DFT results

Zr3Ni4Sb2As2 (Fmm2, orthorhombic), neutral As_Sb defect, 33-atom cell
functional: r²SCAN
mean outward displacement of first-shell atoms from the defect site: -0.064 Å
maximum host-atom displacement Δr_max: 0.095 Å

CaPt2 (P6_3/mmc, hexagonal), neutral Ca_Pt defect (site 1 of 2), 36-atom cell
functional: r²SCAN
mean outward displacement of first-shell atoms from the defect site: 0.049 Å
maximum host-atom displacement Δr_max: 0.132 Å